Calculated properties

Calculations on an yttrium substitutional on gallium (Y_Ga) in zinc-blende GaAs (electrically neutral) with r2SCAN yield an on-site IFC of Y (isotropic) of 10.4 eV/Å².
Calculations on gaseous SO2Br2 (name: dibromodioxosulfur) with ωB97M-V//ωB97X-D3(BJ) yield a Br 4p contribution to the orbital occupied by the extra electron at the optimized anion geometry of 59 %, a S 3s contribution to the orbital occupied by the extra electron at the optimized anion geometry of 14 %, an O 2p contribution to the orbital occupied by the extra electron at the optimized anion geometry of 14 %, a S 3p contribution to the orbital occupied by the extra electron at the optimized anion geometry of 9 % and a r.m.s. radius of the attached electron's orbital in the geometry-optimised anion of 2.4 Å.
With LAK + Landauer transport, we obtain for substitutional Sn on the Mo site at the (112)[1-10] symmetric tilt grain boundary of C11b MoSi2 (solute coverage of 1.22 nm⁻²) (remark: the same calculation in r2SCAN missed its lab check on pure metals' clean boundaries; may not be converged; sensitive to the cell, as the crystal has few channels) an impurity-induced excess boundary resistance (resistance × area) of -5.6 fΩ m², an area-specific resistance of 10.7 fΩ m², a mean electron reflection probability of 55.5 % and a specific Landauer conductance (per unit area) of 0.05173 ×10¹⁵ S/m².
Calculations on gaseous InMe(iBu) (name: isobutyl(methyl)indium) with ωB97M-V//ωB97X-D3(BJ) yield an E(cation, optimized) − E(cation, neutral geometry) of -1.02 eV and a ΔE for anion relaxation from the neutral equilibrium structure of -0.48 eV.
Calculations on the gas-phase reaction [ScEt3]2 → 2 ScEt3 with a collision-limit estimate on ωB97M-V//PBE0-D3(BJ) (remark: not checked against measurements) yield an upper bound on log10(k∞/s⁻¹) at 200 °C of -1.2, an upper bound on log10(k∞/s⁻¹) at 300 °C of 2.4 and an upper bound on log10(k∞/s⁻¹) at 400 °C of 5.0.
Calculations on adsorbed HCN on Ru(10-11) with rev-vdW-DF2 yield a minimum adsorbate–surface C–Ru distance of 2.13 Å, a minimum adsorbate–surface N–Ru distance of 1.97 Å, a C–H bond length in the adsorbate of 1.10 Å and a C–N bond length in the adsorbate of 1.37 Å.
With r²SCAN molecular dynamics, we obtain for the recoil ejection of O from the surface of rearranged form of amorphous SiO2 with OH (O atom 1.59 Å below the topmost atom, with 2 O-Si bonds to the surface, 12.58 eV recoil along the outward surface normal, 1.45 nm² cell, 0 K, single trajectory) (remark: a learned potential made the glass) a mag. moment on the O (atomic spheres, 4.5 fs) of 0.00 μ_B, a mag. moment on the O (atomic spheres, 9.73 fs) of 0.00 μ_B, a mag. moment on the O (atomic spheres, 15.32 fs) of 0.44 μ_B, a mag. moment on the O (atomic spheres, 23.79 fs) of 1.20 μ_B, a mag. moment on the O (atomic spheres, 32.79 fs) of 1.33 μ_B and a mag. moment on the O (atomic spheres, 44.79 fs) of 1.43 μ_B.
With r²SCAN+rVV10//rev-vdW-DF2, we obtain for CH3N* dissociation to CH3* + N* on the CoSi(100) surface exposing both Co and Si (remark: not checked against measurements; the energy of spin polarization is rev-vdW-DF2's; the slab's lower magnetic state isn't used) a reaction energy for separately adsorbed reactants and products of 0.12 eV.
Calculations on Cu migration by the vacancy mechanism in TaSi2 in P6222 (on Si's site, paired with a vacancy of Si) with r2SCAN (remark: not checked against measurements) yield a binding energy of the solute–vacancy pair (positive values mean binding) of -0.12 eV.
Calculations on an O vacancy (charge +1; the missing O was bonded to 1 In and 2 Zn; nearest metals Zn at 1.9 Å, Zn at 1.9 Å, In at 2.3 Å, Zn at 2.8 Å and Zn at 3.1 Å) in amorphous multicomponent oxide with In, Ga and Zn cations in a mole ratio of 5:1:6 with HSE06 (remark: not checked against measurements; a learned potential made the glass; it may ionize in a larger cell) yield a relative energy referenced to the average of the two adjacent charge states (if positive, not stable at any Fermi level) of 0.65 eV.
Calculations on CH3CNHCH3 adsorbed on Ni-terminated δ-Ni2Si(100) (axes b < a < c) with rev-vdW-DF2 yield a net atoms-in-molecules (AIM) charge of the adsorbate of 0.11 e, a work function change upon adsorption at one adsorbate per 1.05 nm² of -1.30 eV and a highest harmonic vibrational frequency of the adsorbate of 3347 cm⁻¹.
Calculations on an O atom (neighbours Zn at 1.97 Å (which has 4 O), In at 2.16 Å (5 O), In at 2.21 Å (4 O), In at 2.29 Å (6 O); 2.87 Å from the defect) at an O vacancy (charge +1; the missing O was bonded to 3 In and 2 Zn; nearest metals In at 2.4 Å, Zn at 2.4 Å, In at 2.5 Å, Zn at 2.5 Å and In at 2.6 Å) in amorphous multicomponent oxide with In, Ga and Zn cations in a mole ratio of 4:1:1 with HSE06 on r²SCAN geometries (remark: a learned potential made the glass; it may ionize in a larger cell; this form is never the stable one in HSE06) yield a s-orbital spin population in the atom's PAW sphere of 0.009 electrons and an α minus β p-electron population in the atom's PAW sphere of 0.056 electrons.
Calculations on the reaction H* + H* → H2(g) (recombinative desorption; both atoms leave one Ge atom) with both atoms from the first of two neighbouring top atoms that aren't dimerised (GeH-H and GeH-H) on H/Ge(001)-(2×1) with ε∥ = −3.0% (surface cell area 2.41 nm²) with RPBE//r²SCAN+rVV10 (remark: not checked against measurements; includes a rearrangement after desorption) yield a desorption energy of the gas-phase product of -0.47 eV.
With r2SCAN, we obtain for C impurity at the Σ9 (221)[1-10] symmetric tilt grain boundary in body-centered cubic Mo (substitutional at the most compressed Mo site, one solute per 0.89 nm²) (remark: this method missed its lab check) an impurity segregation energy, bulk Mo interstitial site as zero (negative = exothermic segregation) of -1.38 eV.
With r²SCAN + one-dimensional multiphonon theory with HSE06 coupling, we obtain for an oxygen-site vacancy neighboring an oxygen-site vacancy (V_O–V_O) in ZnGaInO4 in #10 (cation-ordered structure, O site coordinated by 2 Ga + 2 Zn (mean distance 1.99 Å) and O site coordinated by 2 Ga + 2 Zn (mean distance 1.99 Å), total magnetic moment 1 μB for q = +1 and 0 μB for q = 0, metastable configuration at q = +1) (remark: one charge is never the lowest (negative U); other routes probably dominate; depends on where the coupling is taken; such values missed their lab check badly, and real capture can be far faster) a σp (direct multiphonon, 300 K, q = 0) of 9.1e-21 cm².
Calculations on gaseous Mo(NtBu)2Me⁻ (singlet, anion of: bis(tert-butylimido)(methyl)molybdenum) with r²SCAN-D4//ωB97X-D3(BJ) (remark: a ground state's spin is unsure) yield a singlet-to-triplet electronic energy change of 0.01 eV.